Calculated properties

When an In atom (bonded to 5 O; 3.62 Å from the defect) at an O vacancy (charge +2; the missing O was bonded to 3 In; nearest metals In at 2.2 Å, In at 2.3 Å, In at 2.3 Å, In at 3.6 Å and In at 3.6 Å) in amorphous In-Ga oxide (In:Ga = 3:1) is calculated with HSE06 on r2SCAN geometries (remark: such values missed their lab check, which had only other elements; a learned potential made the glass), the C_Q (e²qQ/h) of ¹¹⁵In is 195 MHz.